{"compound": "orthorhombic ordered In₀.₅Ga₀.₅As₀.₅Sb₀.₅", "space_group": "Pmm2", "system": "+1.5% biaxial strain in the (010) plane, other dimensions held", "method": "PBEsol+D3(BJ)", "theoretical energy gap [eV]": 0.00}